DFT results

crystal; space group; case; method; remark; calculated band gap [eV]; measured
RaAgSF; P4/nmm; uniaxial [001] strain of +3%; mBJ; -; 2.4; -
RhMn3Ag2; Amm2; -; r2SCAN; not the ground state; 0.0; -
KTlGe2H6; Pm; -; Hartree-Fock; -; 7.9; -
C9H11ClN2O; P-1; P = 0.5 GPa; optB88-vdW; -; 2.9; -
ZnGaAlS4; I-4; +2.4% biaxial strain in the (001) plane, other dimensions held; HSE06@PBE; -; 3.8; -
Ti2TaMoC3; P1; -; HSE06; -; 0.0; -
K2GeI6; I4/m; -; TPSSh; -; 0.8; -
Bi2SbS4; Imma; -; BEEF-vdW; -; 0.0; -
Ni3Zn3Ga2; Pmmm; -; HSE06; -; 0.0; -
MnV2O2F8; C2/m; at 1 GPa; LDA+U; -; 1.7; -
ScZr4TiGe4; P4/m; -; HISS+SOC; -; 0.0; -
PbGeO3; Pmmn; -; r2SCAN+rVV10; -; 2.9; PbGeO3 (phase not stated): optical gap = 3.94 eV (powder, nanostructure, flower-like microstructures of nanorods 100-300 nm wide, optical absorption edge)
ordered Hf0.8Zr0.2Co; P4/mmm; -; PBEsol; -; 0.0; -
InSnO3; P-31m; -; DD-r2SCANH; -; 2.9; -
HfZr4MoSi4; P4/m; with the lattice vectors of HfTi4MoSi4; TPSS; -; 0.0; -
Cs2LaYO4; P2/m; -; HSE06; -; 3.6; -
TiCo3; Fm-3m; -; TPSS; -; 0.0; -
Sc6UO12; R-3; -; PBEsol; -; 2.1; -
Sc5OsPd4; P4/mmm; -; PBEsol; -; 0.0; -
Ga2Al4N3P3; P3m1; -; PBEsol; -; 0.0; -
C9H8ClNO3; P-1; -; r2SCAN+D3(BJ); -; 3.3; -
Mg4SSe2Te; Ama2; -; HSE06; -; 2.6; -
phenanthrene (C14H10); -; P = 6 GPa; HSEsol; -; 3.0; -
Pb3SiO5; I4/mcm; with the lattice vectors of Ba3SiO5; LDA; -; 1.7; -